Simulation summary

[PBEsol+D3] AlInB2PAs3 (space group Cm) (remark: doubtful: it includes the strain energy of another functional's geometry): mixing energy relative to In2B2PAs3 and Al2B2PAs3 in the Cm structure = -5.536 meV/atom